Task: estimate the r2SCAN+rVV10 result for chalcopyrite ZnSnN2 in I-42d.
Answer: atomic volume 13 Å³ per atom

Task: estimate the r2SCAN+rVV10 result for RuAs$_{4}$ in P$\bar{1}$.
Answer: total magnetic moment per atom 0.0 μB/atom

Task: estimate the DFT-HSE06 result for TaLiO$_{2}$ in P6$_{3}$/mmc.
Answer: E$_{form}$ -2.5 eV per atom

Q: What does DFT-r2SCAN give for PbMg$_{4}$GeV$_{2}$O$_{12}$ in I2$_{1}$2$_{1}$2$_{1}$?
A: The atomic volume is 12 Å³ per atom.

Task: estimate the DFT-r2SCAN result for pseudobrookite TiSc$_{2}$O$_{5}$.
Answer: atomic volume 12 Å³ per atom

Task: estimate the r2SCAN+U result for V2Si2O7 in P-31m.
Answer: theoretical E$_{g}$ (direct) 1.85 eV

Task: estimate the the Bethe-Salpeter equation (on r2SCAN's bands) result for Rb6PdGe4Cl24 in C2/m.
Answer: BSE binding energy of the lowest singlet exciton 2.388 eV, offset above S$_{1}$ of the lowest singlet exciton that is not optically dark 1972 meV and singlet–triplet energy gap ΔE$_{ST}$ 547.1 meV

Task: estimate the Boltzmann equation in the hybrid HSE06 result for Mo$_{6}$ScGd$_{7}$O$_{30}$ in R$\bar{3}$ (temperature: 300).
Answer: avg. phonon linewidth/frequency (300 K, BTE, HSE06) 3.89 % and κ$_{C}$/(κ$_{P}$ + κ$_{C}$) at 300 K (phonon BTE, HSE06) 43.65 %

Task: estimate the r2SCAN+U result for Cu$_{3}$Y$_{2}$TlO$_{6}$ in C2/m.
Answer: shear modulus μ 28 GPa and E 78 GPa

Q: What does HSE06 with independent particles give for TaAgO$_{3}$ in R$\bar{3}$c (wavelength: 193)?
A: The HSE06 absorption coefficient at 193 nm is 66.31 per μm, the electronic dielectric constant ε$_{∞}$ (HSE06, IPA) is 4.95 and the Abbe number from the HSE06 band structure is 20.4.

Q: What does Boltzmann equation in PET-MAD, on a structure that the potential relaxed and DFT didn't give for CuCsO$_{2}$ in Cmcm (temperature: 300)?
A: The average lattice thermal conductivity at 300 K from the Boltzmann transport equation with a machine-learned potential is 3.40 W m-1 K-1, the κ$_{L}$ along the highest-κ$_{L}$ direction (BTE, MLIP, 300 K) is 8.96 W m-1 K-1, the smallest eigenvalue of κ$_{lat}$ (ML potential, phonon BTE, T = 300 K) is 0.57 W m-1 K-1, the ratio of κ$_{L}$ along the most conductive direction to that along the least conductive at 300 K (Boltzmann transport, ML interatomic potential) is 15.82, the average lattice thermal conductivity without isotope scattering at 300 K from the Boltzmann transport equation with a machine-learned interatomic potential is 3.50 W m-1 K-1 and the phonon ⟨Γ/ω⟩ at 300 K (MLIP, BTE) is 6.30 %.

Task: estimate the r2SCANh result for MnNi$_{3}$O$_{6}$ in P$\bar{1}$.
Answer: atomic volume 9 Å³ per atom

Task: estimate the DFT-HSE06 result for ZnCd$_{2}$MgSb$_{4}$ in P2$_{1}$.
Answer: theoretical E$_{g}$ (direct) 0.83 eV

Q: What does r2SCAN+rVV10 give for AgNbMo2Te6 in P63/mcm?
A: The shear modulus μ is 22 GPa and the E is 57 GPa.

Q: What does Boltzmann equation in PET-MAD, on a structure that the potential relaxed and DFT didn't give for SnBeAg$_{2}$Te$_{4}$ in I$\bar{4}$ (temperature: 300)?
A: The average lattice thermal conductivity at 300 K from the Boltzmann transport equation with a machine-learned potential is 2.77 W m-1 K-1, the κ$_{L}$ along the highest-κ$_{L}$ direction (BTE, MLIP, 300 K) is 2.81 W m-1 K-1, the smallest eigenvalue of κ$_{lat}$ (ML potential, phonon BTE, T = 300 K) is 2.69 W m-1 K-1, the ratio of κ$_{L}$ along the most conductive direction to that along the least conductive at 300 K (Boltzmann transport, ML interatomic potential) is 1.05, the average lattice thermal conductivity without isotope scattering at 300 K from the Boltzmann transport equation with a machine-learned interatomic potential is 2.79 W m-1 K-1 and the phonon ⟨Γ/ω⟩ at 300 K (MLIP, BTE) is 2.24 %.

Q: What does DFT-r2SCAN give for LiO$_{2}$ in R$\bar{3}$m?
A: The shear modulus μ is 38 GPa and the E is 95 GPa.

Task: estimate the DFT-r2SCAN result for Sr$_{10}$As$_{6}$O$_{26}$ in P$\bar{3}$.
Answer: lowest optical phonon frequency at Γ 26 cm^-1 and frequency of the highest optical mode at q = 0 neglecting LO–TO splitting 882 cm^-1

Q: What does DFT-r2SCAN give for the (101) face of GaPd$_{2}$Li in P4/mmm?
A: The surface energy σ is 1.4 J/m2.

Q: What does r2SCAN+rVV10 give for In$_{3}$AgSb$_{2}$Te$_{2}$ in P$\bar{4}$m2 (temperature: 300)?
A: The four-phonon scattering rate of heat-carrying phonons normalized to their total rate at 300 K (Boltzmann equation, r2SCAN functional) is 31.0 % and the phonon MFP at 50% of cumulative κ$_{L}$ at 300 K from the Boltzmann transport equation with r2SCAN is 35.5 nm.

Task: estimate the DFT-r2SCAN result for the (101) face of SnZn$_{2}$ON$_{2}$ in I$\bar{4}$m2.
Answer: surface energy σ 1.6 J/m2

Q: What does DFT-r2SCAN give for TaScN$_{2}$ in P6$_{3}$/mmc?
A: The atomic volume is 11 Å³ per atom.

Task: estimate the DFT-HSE06 result for BeB2O4 in Pc (temperature: 300, grain: 20).
Answer: κ$_{L}$,c (300 K, BTE, HSE06) 159.45 W m-1 K-1

Task: estimate the DFT-r2SCAN result for CoHoSb in F$\bar{4}$3m (remark: 4f moments left out).
Answer: total magnetic moment per atom 0.0 μB/atom

Q: What does DFT-HSE06 give for Ba2LaLuGa2O8 in P21?
A: The theoretical band-gap energy is 5.2 eV.

Q: What does first-order quasi-harmonic phonons in HSE06 (with r2SCAN's k-mesh correction) give for K3Na2AlGe2S8 in P1?
A: The HSE06 share of the thermal expansion from γ > 0 modes offset by γ < 0 modes at 300 K is 0.00 %.

Task: estimate the DFT-r2SCAN result for LaLuB$_{2}$O$_{6}$ in P2$_{1}$/m.
Answer: density ρ 6.14 g cm⁻³, signed distance to the hull of all other phases (positive above) 50 meV/atom and E$_{coh}$ per atom 7.06 eV per atom

Task: estimate the r2SCAN+rVV10 result for Ga$_{3}$CuBa$_{2}$ in P$\bar{6}$m2 (remark: the magnetic order is undecided).
Answer: highest magnetic moment on any atom 0.05 μB, magnetization 0.02 T and absolute spin polarisation at the Fermi level 14 %

Q: What does DFT-HSE06 give for Ga$_{2}$GeO$_{5}$ in P2/m?
A: The theoretical band-gap energy is 4.0 eV.

Q: What does DFT-r2SCAN give for In$_{5}$Cu$_{2}$O$_{4}$Cl$_{4}$ in Pmmn?
A: The minimum plasma frequency over polarization directions is 0.51 eV, the intermediate principal plasma energy normalized to the largest is 0.98, the fraction of incident solar radiation absorbed by a flat surface is 64 %, the daylight transmittance at a film thickness of 200 nm is 2 %, the LSPR quality factor −ε′/ε″ (λ = 555 nm) is 0.00 and the reflectivity at 555 nm is 18 %.

Q: What does BSE on r2SCAN give for SOF2 in Cm?
A: The S K-edge XLD is 1.84 Mb and the BSE core-exciton binding energy of the first S K-edge peak is 7.2 eV.

Task: estimate the r2SCAN+rVV10 result for AlHgSi$_{5}$As$_{3}$ in P1.
Answer: shear modulus μ 48 GPa and E 121 GPa

Q: What does full matrix elements in PBEsol, on HSE06's bands give for CaSrO$_{2}$ in P4/mmm?
A: The electron mobility calculated with full electron–phonon matrix elements is 40 cm2/V·s.